r²SCAN+rVV10 gives the band of the antisymmetric deformation of CH3 bonded to Si (6 modes per cell) at the reacting site after the step SiMe3Cl → SiMe3* + Cl* on clean TiN(100) slab (cell area 1.2 nm²) (remark: such values missed their lab check in r2SCAN+rVV10; the product may have lower forms) a harmonic wavenumber (intensity-weighted mean) of 1438 cm-1 and a harmonic wavenumber with D in place of H of 1039 cm-1.
rev-vdW-DF2 gives the band of the O-O stretch of OH bonded to Hf and O (one mode per cell) at the reacting site after the step O-HfCl3* + H2O2 → O-HfCl2(OOH)* + HCl (earlier: HfCl4 binds at O-H and loses Cl as HCl) on α-cristobalite SiO2(101) with 4.9 single silanols per nm² (1.6 nm² cell) (remark: such values missed their lab check in r2SCAN+rVV10; the product may have lower forms) a harmonic wavenumber of 851 cm-1.
rev-vdW-DF2 gives the band of the rock of CH3 bonded to N (the 2nd highest in wavenumber of 4 such; one mode per cell) at the reacting site after the step SiMe3(NMe2) → SiMe3* + NMe2* on clean (110) surface of molybdenum (cell area 1.1 nm²) (remark: such values missed their lab check in r2SCAN+rVV10; the product may have lower forms) a harmonic wavenumber of 1090 cm-1.
DFT (PBEsol) gives the band of the bend of CH bonded to two C and Ru (the 6th highest in wavenumber of 7 such; 3 modes per cell) at the reacting site after the step RuCp2 → Ru(C5H5)* + C5H5* on clean (0001) surface of ruthenium (cell area 1.0 nm²) (remark: such values missed their lab check in r2SCAN+rVV10; the product may have lower forms) a harmonic wavenumber (intensity-weighted mean) of 850 cm-1.
rev-vdW-DF2 gives the band of the free N-H stretch of hydrogen-bonded NH2 bonded to Hf and Si (one mode per cell) at the reacting site after the step N-H* + HfBr4 → N-HfBr3* + HBr on β-phase Si$_3$N$_4$ (0001) surface with areal densities of 6.0 NH$_2$/nm² and 6.0 NH/nm² (cell area 1.5 nm²) (remark: such values missed their lab check in r2SCAN+rVV10; the product may have lower forms) a harmonic wavenumber of 3323 cm-1.
r2SCAN meta-GGA gives a hydrogen interstitial in alpha-SnO (charge +1, C1 but nearly Cs symmetry, local vibrational mode: the 2nd highest of 3, a bend or wag of H across its bond to O) (remark: the structure may be metastable in r2SCAN) a harmonic wavenumber of 1035 cm-1 and a harmonic wavenumber (D in place of the defect's H) of 740 cm-1.
DFT (PBEsol) gives the band of the antisymmetric Ge-H stretch of GeH2 bonded to Ge and Si (one mode per cell) at the reacting site after the step Ge2H6(g) → Ge2H5* + H* (at the two atoms of one dimer (bare Si and bare Si)) on Si(001)-(2×1) surface terminated with hydrogen except at the reaction site (cell area 2.4 nm²) (remark: the product may have lower forms) a harmonic wavenumber of 2059 cm-1.
rev-vdW-DF2 predicts that the band of the rock of CH3 bonded to Al (2 modes per cell) at the reacting site after the step O-H* + O-AlMe2* → (O)2AlMe* + CH4 (earlier: AlMe3 monomer binds at O-H and loses Me as CH4) on a-InGaZnO$_4$ (6.9 OH/nm²) (cell area 1.2 nm²) (remark: such values missed their lab check in r2SCAN+rVV10; one small patch, and a learned potential made the glass; the product may have lower forms) has a harmonic wavenumber (intensity-weighted mean) of 678 cm-1.
PBEsol at r²SCAN's lattice gives the complex formed by a native carbon interstitial and an oxygen interstitial in 4H-SiC (#186) (4H polytype, charge -2, C1 symmetry, local vibrational mode: the highest of 4 found about its light atoms) a harmonic wavenumber of 1317 cm-1.
rev-vdW-DF2 predicts that the band of the O-H stretch of OH bonded to two Hf (one mode per cell) at the reacting site before the step O-H* + O-HfCl3* → (O)2HfCl2* + HCl (earlier: HfCl4 binds at O-H and loses Cl as HCl; one surface proton had also moved) on hydroxylated m-HfO$_2$(001) surface at a bridging OH coverage of 7.6 nm⁻² (cell area 1.1 nm²) (remark: such values missed their lab check in r2SCAN+rVV10) has a harmonic wavenumber of 3699 cm-1.
RPBE at r²SCAN's lattice predicts that the complex formed by the tellurium vacancy and a hydrogen interstitial in CdTe (charge +1, C2v symmetry, local vibrational mode: the 2nd highest of 3, a bend or wag of H across its bonds to Cd and Cd) has a harmonic wavenumber (64-site cell, one k-point) of 677 cm-1.
DFT (PBEsol) gives the band of the O-H stretch of hydrogen-bonded OH bonded to two Al (the lower in wavenumber of 2 such; 2 modes per cell) at the reacting site before the step O-SiMe3* + TiCl4 → O-TiCl3* + SiMe3Cl (earlier: SiMe3(NMe2) binds at O-H and loses NMe2 as HNMe2) on α-Al$_2$O$_3$(0001) (hydroxylated, bridging OH: 15.3 nm⁻²) (cell area 1.4 nm²) (remark: such values missed their lab check in r2SCAN+rVV10) a harmonic wavenumber (intensity-weighted mean) of 3410 cm-1.
DFT (PBEsol) gives the band of the up-and-down vibration of H bonded to three W (mixed with the in-plane vibration of H bonded to three W; one mode per cell) at the reacting site after the step EtSH → SEt* + H* (EtSH dissociates at a bond to H) on clean (110) surface of tungsten (cell area 1.1 nm²) (remark: such values missed their lab check in r2SCAN+rVV10; the product may have lower forms) a harmonic wavenumber of 1244 cm-1.
rev-vdW-DF2 predicts that the band of the umbrella of CH3 bonded to Si (3 modes per cell) at the reacting site after the step SiMe3(NMe2) → SiMe3* + NMe2* on clean GaN(10$\bar{1}$0) slab (cell area 1.0 nm²) (remark: the product may have lower forms) has a harmonic wavenumber (intensity-weighted mean) of 1227 cm-1.
HSE06 at r²SCAN's lattice gives the complex formed by indium-site beryllium and antisite phosphorus on the indium sublattice in InP (charge +1, Cs symmetry, local vibrational mode: the highest of 14 found about its light atoms) (remark: further local modes may be missing; the cell may be too small) a harmonic wavenumber (64-site cell, one k-point) of 515 cm-1.
PBEsol at r²SCAN's lattice predicts that the complex formed by lanthanum-site hafnium and a hydrogen interstitial in A-La$_2$O$_3$ (charge +2, C1 symmetry, local vibrational mode: the 2nd highest of 3 found about its light atoms, a bend or wag of H across its bond to O) has a harmonic wavenumber of 1093 cm-1.